| Crystal | Space group | Case | Method | Threshold energy for strong absorption (10 per micrometer) [eV] | R(589 nm) [%] | Refractive index n (λ = 589 nm) | k (589 nm) | Refractive index n (λ = 193 nm) | k (193 nm) | lab value |
|---|---|---|---|---|---|---|---|---|---|---|
| alpha-PbO2-type SnO$_{2}$ | Pbcn | +2.4% axial strain in the [001] direction | HSE06 | 5.030 | 9.929 | 1.920 | 0.000 | 2.153 | 0.325 | unstrained SnO2 (cassiterite, P42/mnm): refractive index = 2.04 (single crystal, at 589 nm, mean of the principal indices) |
| CaTiP2O8 | #12 | biaxial ε∥ = +1.2%, (100) plane | r²SCAN | 3.481 | 10.74 | 1.975 | 0.000 | 1.690 | 0.436 | - |
| monoclinic Sr$_{2}$SnH$_{8}$ | C2/m | - | GGA-PBEsol | 3.238 | 15.45 | 2.295 | 0.000 | 1.807 | 1.433 | - |
| Mg5HgS4Se2 | P3m1 | - | GGA-PBEsol | 3.225 | 17.86 | 2.452 | 0.151 | 2.217 | 1.700 | - |
| tetragonal Pb$_{2}$ZnGe$_{2}$O$_{7}$ | P$\bar{4}$2$_{1}$m | under an applied pressure of 6 GPa | HSE06 | 4.873 | 11.58 | 2.031 | 0.000 | 2.341 | 0.703 | - |
| monoclinic ordered Sn$_{1.5}$Si$_{1.5}$N$_{4}$ | Pm | - | GGA-PBEsol | 3.094 | 19.25 | 2.561 | 0.075 | 2.561 | 0.957 | - |
| rhombohedral CaHfS$_{3}$ | R$\bar{3}$ | - | HSE06 | 3.514 | 18.75 | 2.528 | 0.000 | 2.333 | 1.129 | - |
| monoclinic In$_{4}$S$_{2}$Se$_{3}$Te | Pm | - | r2SCAN+rVV10 | 2.198 | 30.22 | 3.387 | 0.411 | 1.977 | 1.931 | - |
| monoclinic ordered Sn$_{0.5}$Ge$_{0.5}$O | Pc | biaxially strained by +1% in the (010) plane | HSE06 | 3.654 | 18.55 | 2.513 | 0.000 | 1.757 | 1.284 | - |
| tetragonal Ge | P4$_{3}$2$_{1}$2 | biaxially strained by -1.5% in the (100) plane | LDA | 0.990 | 65.33 | 6.120 | 4.462 | 0.768 | 2.570 | unstrained Ge (amorphous): refractive index = 4 (long-wavelength limit) |
| SrPbSn2O6 | I-42m | +3% biaxial strain in the (100) plane, other dimensions held | GGA-PBEsol | 2.820 | 21.92 | 2.741 | 0.214 | 1.990 | 1.336 | - |
| orthorhombic MgZn$_{5}$S$_{6}$ | C222 | - | GW (G₀W₀@PBEsol) | 4.717 | 15.82 | 2.321 | 0.000 | 3.341 | 0.947 | - |
| orthorhombic CsPbBr$_{3}$ | - | -0.8% axial strain in the [010] direction | SOGGA11-X | 6.108 | 9.123 | 1.865 | 0.000 | 2.906 | 0.539 | - |
| rhombohedral Ag$_{3}$SnF$_{7}$ | R3m | - | r2SCANh | 4.190 | 7.240 | 1.736 | 0.003 | 1.569 | 0.287 | - |
| monoclinic HfSe$_{3}$ | P2$_{1}$/m | - | r²SCAN | 1.805 | 33.71 | 3.555 | 0.838 | 1.856 | 2.066 | - |
| monoclinic Ga$_{4}$TiO$_{8}$ | C2/m | shear strain of +4.5% between the [001] and [010] directions | r²SCAN | 4.010 | 12.55 | 2.097 | 0.000 | 2.007 | 0.616 | - |
| monoclinic Pb$_{2}$Hf$_{2}$ZrO$_{8}$ | C2/m | - | rSCAN | 4.358 | 14.11 | 2.203 | 0.000 | 2.487 | 1.407 | - |
| tetragonal SrCuSeF | P4/nmm | +1.5% biaxial strain parallel to (001), zero out-of-plane strain | HLE17 | 3.337 | 17.25 | 2.421 | 0.011 | 2.373 | 1.223 | - |
| Ga2ScB2N5 | R3m | on the lattice of Ga2AlB2N5 | r²SCAN | 3.961 | 18.07 | 2.478 | 0.000 | 2.669 | 0.864 | - |
| orthorhombic BeHg$_{3}$SeTe$_{3}$ | Amm2 | under an applied pressure of 1 GPa | TASK | 2.036 | 31.61 | 3.475 | 0.548 | 2.132 | 1.592 | - |
| tetragonal ordered Hf$_{0.25}$Zr$_{0.75}$O$_{2}$ | I$\bar{4}$2m | biaxially strained by +1.5% in the (100) plane | TPSS | 4.617 | 16.74 | 2.385 | 0.000 | 2.768 | 1.093 | - |
| rhombohedral ordered Cd$_{0.75}$Zn$_{0.25}$S | R$\bar{3}$m | under an applied pressure of 12 GPa | B1WC | 3.822 | 23.73 | 2.899 | 0.008 | 2.007 | 2.590 | - |
| monoclinic Bi$_{2}$Ge$_{2}$O$_{7}$ | C2/m | - | HSE06 | 4.610 | 12.29 | 2.079 | 0.000 | 2.430 | 1.116 | - |
| Bi2PbO5 | Cmc21 | - | GGA-PBEsol | 1.957 | 27.65 | 3.058 | 0.662 | 2.273 | 1.881 | - |